First-principles data

Ba<sub>4</sub>Ti<sub>3</sub>O<sub>10</sub> (No. 42), substitutional P on the O site (PO) (site 2 of 4), sublattice concentration 1/20 by r2SCAN → ⟨d<sub>NN</sub>⟩ at the dopant site 3.224 Å, relative change in volume per atom 13.96 %
HfS<sub>3</sub> (No. 11), substitutional Ru on the S site (RuS) (site 2 of 3), dopant: Ru, 16.7% by r2SCAN+rVV10 (remark: doubtful: the cells may differ in a second way, such as a distortion that only some of them made, so their differences needn't come from the stated change) → ⟨d<sub>NN</sub>⟩ at the dopant site 2.267 Å
Rb2PtC4N4 (Imma), As substituting for N (2-fold site), 1 in 16 by PBEsol → ⟨d<sub>NN</sub>⟩ at the dopant site 1.682 Å, relative change in volume per atom 10.49 %
K2PbO2 (P-1), F substituting for O (site 1 of 4), 1 in 16 by HSE06 (remark: doubtful: a label or description may not fit the structure that was computed) → ⟨d<sub>NN</sub>⟩ at the dopant site 2.503 Å
Tl2CuAsO4 (P21), F substituting for O (site 1 of 4), 12.5% F by r2SCAN → ⟨d<sub>NN</sub>⟩ at the dopant site 2.046 Å, relative change in volume per atom 1.167 %
RbGaBr<sub>6</sub> (No. 1), substitutional S on the Br site (SBr) (site 3 of 6), sublattice concentration 1/18 by PBEsol → ⟨d<sub>NN</sub>⟩ at the dopant site 2.218 Å, relative change in volume per atom 0.969 %
Sr<sub>3</sub>Cu<sub>2</sub>O<sub>5</sub> (No. 71), substitutional F on the O site (FO) (site 2 of 3), sublattice concentration 1/25 by r2SCAN (remark: doubtful: a label or description may not fit the structure that was computed) → ⟨d<sub>NN</sub>⟩ at the dopant site 2.385 Å
BaP<sub>2</sub>O<sub>4</sub>H<sub>4</sub> (No. 68), substitutional Cl on the O site (ClO), sublattice concentration 1/16 by r2SCAN+D3(BJ) → ⟨d<sub>NN</sub>⟩ at the dopant site 2.495 Å, relative change in volume per atom 4.535 %
KHTe (No. 1), substitutional I on the Te site (ITe) (6-fold site), sublattice concentration 1/12 by PBEsol (remark: doubtful: a label or description may not fit the structure that was computed) → ⟨d<sub>NN</sub>⟩ at the dopant site 3.220 Å
RbICl<sub>6</sub> (No. 12), substitutional Br on the Cl site (BrCl) (site 1 of 2), sublattice concentration 1/24 by PBEsol → ⟨d<sub>NN</sub>⟩ at the dopant site 2.618 Å
BaSe3 (Pc), Bi substituting for Se (site 3 of 3), 1 in 24 by PBEsol → ⟨d<sub>NN</sub>⟩ at the dopant site 2.650 Å, relative change in volume per atom -1.034 %
AgNCO (No. 11), substitutional Cl on the O site (ClO), sublattice concentration 1/8 by r2SCAN+D3(BJ) → ⟨d<sub>NN</sub>⟩ at the dopant site 2.591 Å
Ruddlesden–Popper Sr3V2O7 (I4/mmm), Br substituting for O (site 2 of 3), 1 in 28 by r2SCAN → ⟨d<sub>NN</sub>⟩ at the dopant site 2.554 Å
K2TlGaF6 (R-3), S substituting for F, 1 in 18 by HSE06 → ⟨d<sub>NN</sub>⟩ at the dopant site 2.471 Å, relative change in volume per atom 2.234 %
H6CdI2C2N2O2 (P-1), Si substituting for C, 1 in 4 by r2SCAN+D3(BJ) → ⟨d<sub>NN</sub>⟩ at the dopant site 1.465 Å, relative change in volume per atom 2.221 %
Ca5PdGa2 (Fmmm), In substituting for Ga, 1 in 8 by PBEsol → ⟨d<sub>NN</sub>⟩ at the dopant site 2.669 Å, relative change in volume per atom 1.198 %
Zn3Mo2O9 (P21/m), As substituting for O (site 7 of 7), 1 in 18 by HSE06 → ⟨d<sub>NN</sub>⟩ at the dopant site 2.409 Å, relative change in volume per atom 3.118 %
Ag<sub>2</sub>TeSe<sub>4</sub> (No. 55), substitutional Sb on the Se site (SbSe) (2-fold site), sublattice concentration 1/16 by r2SCAN → ⟨d<sub>NN</sub>⟩ at the dopant site 2.471 Å
orthorhombic AgCNS (Pnnm), In substituting for Ag, 1 in 8 by r2SCAN → ⟨d<sub>NN</sub>⟩ at the dopant site 2.544 Å, relative change in volume per atom -0.710 %
Cs5Nb2S4Cl9 (Immm), Te substituting for Cl (site 2 of 3), 1 in 18 by HSE06 (remark: doubtful: a label or description may not fit the structure that was computed) → ⟨d<sub>NN</sub>⟩ at the dopant site 2.873 Å
AgTeF<sub>6</sub> (No. 163), substitutional Cl on the F site (ClF), sublattice concentration 1/24 by PBEsol (remark: doubtful: a label or description may not fit the structure that was computed) → ⟨d<sub>NN</sub>⟩ at the dopant site 2.388 Å
Yb2SnGe2 (P4/mbm), Zn substituting for Ge, 1 in 12 by r2SCAN → ⟨d<sub>NN</sub>⟩ at the dopant site 2.497 Å, relative change in volume per atom -0.389 %
LaSi<sub>2</sub>TaO<sub>8</sub> (No. 82), substitutional Cl on the O site (ClO) (site 2 of 2), sublattice concentration 1/32 by HSE06 → ⟨d<sub>NN</sub>⟩ at the dopant site 2.596 Å, relative change in volume per atom 10.36 %
Na2Ba2UO2S4 (P-1), P substituting for O, 1 in 6 by PBEsol → ⟨d<sub>NN</sub>⟩ at the dopant site 2.151 Å, relative change in volume per atom 4.893 %